Computed values

HfTi2N4 (Cmcm, orthorhombic), interstitial fluorine atom (F(i)) / r2SCAN (remark: with one N atom pushed out of its site, with the framework broken) / binding energy for single-F insertion 1.71 eV
HfZr2N (Cmc21), interstitial F / r2SCAN / binding energy for single-F insertion 4.20 eV / partial atomic volume of a single added F atom 3.0 Å^3 / change in total magnetization of the cell upon insertion of one F atom 0.00 Bohr magnetons
FeCo2B (Pnma, orthorhombic), interstitial fluorine atom (F(i)) / r2SCAN / binding energy for single-F insertion -0.61 eV / partial atomic volume of a single added F atom 12.6 Å^3 / change in total magnetization of the cell upon insertion of one F atom 0.85 Bohr magnetons
VP4 (C2/c), interstitial F / r2SCAN / binding energy for single-F insertion 1.16 eV / partial atomic volume of a single added F atom 11.3 Å^3 / change in total magnetization of the cell upon insertion of one F atom 1 Bohr magnetons
ScNi3As2 (C2/m), interstitial F / r2SCAN / binding energy for single-F insertion 1.94 eV / partial atomic volume of a single added F atom 12.4 Å^3 / change in total magnetization of the cell upon insertion of one F atom 0.00 Bohr magnetons
Pt3Ge4 (R-3m), interstitial F / r2SCAN / binding energy for single-F insertion 1.53 eV / partial atomic volume of a single added F atom 11.9 Å^3 / change in total magnetization of the cell upon insertion of one F atom 0.00 Bohr magnetons
FeB-type TiSi (Pnma, orthorhombic), interstitial fluorine atom (F(i)) / PBEsol / binding energy for single-F insertion 0.48 eV / partial atomic volume of a single added F atom 10.1 Å^3 / change in total magnetization of the cell upon insertion of one F atom 0.00 Bohr magnetons
HfTiPd6 (P63/mmc), interstitial F / r2SCAN / binding energy for single-F insertion 1.00 eV / partial atomic volume of a single added F atom 14.9 Å^3 / change in total magnetization of the cell upon insertion of one F atom 0.00 Bohr magnetons
Ca2GdO3 (P-3m1, trigonal), interstitial fluorine atom (F(i)) / r2SCAN / binding energy for single-F insertion 4.05 eV / partial atomic volume of a single added F atom 17.2 Å^3 / change in total magnetization of the cell upon insertion of one F atom 0.35 Bohr magnetons
Hf2Al3C4 (P63/mmc, hexagonal), interstitial fluorine atom (F(i)) / PBEsol / binding energy for single-F insertion 1.29 eV / partial atomic volume of a single added F atom 7.1 Å^3 / change in total magnetization of the cell upon insertion of one F atom 0.00 Bohr magnetons
Hf2Ti3Si4 (P21/c, monoclinic), interstitial fluorine atom (F(i)) / r2SCAN / binding energy for single-F insertion 2.15 eV / partial atomic volume of a single added F atom 9.8 Å^3 / change in total magnetization of the cell upon insertion of one F atom 0.00 Bohr magnetons
MgCd2Se2S (Cmc21, orthorhombic), interstitial fluorine atom (F(i)) / r2SCAN+rVV10 (remark: may include the filling of a band) / binding energy for single-F insertion 1.94 eV